Simulation summary

Formula & Case & Method & Remark & Shortest Ru–Ru bond [Å] & max. Ru-Ru bond distance [Å] & Ru(surface)-C(adsorbate) bond distance [Å] & d(Ru–Ru) to the adsorbate [Å] \\
\hline
clean Ru(0001) & surface Ru atom (bonded to 9 Ru, and to C and Ru of the adsorbate; level with the adsorbate-free surface's top heavy atom) beside intact adsorbed (benzene)(1,3-cyclohexadiene)ruthenium, coverage 0.99 per nm² & r²SCAN+rVV10 & partly dissociated, with a bond stretched by over 18%; at best metastable, as a reacted form is lower & 2.61 & 2.78 & 2.25 & 2.64 \\